Calculated properties

## In2Sc3LuN6 [P3m1]
DFT (PBEsol) results
mean electron mass: 0.32 m_e

## RhCuNb2 [C2/m]
vdW-DF3-opt2 results
volume: 15.1 Å³/atom

## GaSi5 [P-3m1]
DFT (r2SCAN) results
energy of formation: 0.65 eV/atom

## CdSiN2 [I-42d], pressure: 10 GPa
HSE06+BSE results
refractive index at 589 nm with excitons: 2.333

## Tb2B [R-3m]
DFT (PBEsol) results
volume: 23.3 Å³/atom

## ZnPt2Ir [P4/mmm]
DFT (r2SCAN) results
density of states within about 0.2 eV of the Fermi level: 0.699 states/eV per atom
mean Fermi velocity: 4.889 10⁵ m/s
Drude plasma energy (mean over directions): 6.512 eV
Drude plasma energy (in the basal plane): 6.513 eV
Drude plasma energy (along c): 6.508 eV
resistivity times mean free path, ρλ (mean over directions): 7.323 10⁻¹⁶ Ω m²

## In4AuPd2 [C2/m], +4.5% [010]/[001] shear strain
hybrid DFT (HSE06) results
density of states within about 0.2 eV of the Fermi level: 0.346 states/eV per atom
energy relative to the unstrained cell: 5.207 meV/atom
shear stress: 1.548 GPa

## CoRh3Si8 [P422]
SevenNet-l3i5 (machine-learned potential) results
energy of formation: -0.44 eV/atom